Computed values

Al4CuRu (P4/mmm, No. 123), neutral Al_{i}, 24-atom simulation cell, with respect to the elemental phases
functional: MACE-MPA-0 (machine-learned potential)
energy of formation: 0.6 eV

Al5As4P (R3m, No. 160), (11-20)-oriented surface, 4.0 Å thick layer
functional: HSE03
calculated lowest direct bandgap: 2.662 eV

GePb3Se4 (I4/mmm, No. 139)
functional: r²SCAN
remark: doubtful: it includes the strain energy of another functional's geometry
mixing energy relative to PbSe and GeSe in the I4/mmm structure: 41.92 meV/atom

L10 NiFe (P4/mmm), (110) surface, 8.7 Å film
functional: WC
magnetic moment: 1.7 μB/atom

CuPt-type As2GaIn, Si_{Ga}, 1 out of 7
functional: PBEsol
ΔE_sub: 1.2 eV

AlGaMgO4 (R3m, No. 160)
functional: PBEsol
lattice parameter along the a axis: 3.146 Å
c lattice constant: 25.32 Å
ρ: 4.246 g/cc
mean distance to the closest neighbouring atom: 1.928 Å
shortest interatomic contact: 1.816 Å

C15 Mo2Zr, Ta_{Zr}, 1 out of 8
functional: revTPSS
N(E) within ~0.4 eV of EF: 0.609 states/eV per atom

Pb2AlNbO6 (Pm)
functional: LAK
calculated largest energy gap near the Fermi level: 2.110 eV
calculated highest occupied to lowest unoccupied eigenvalue gap: 2.110 eV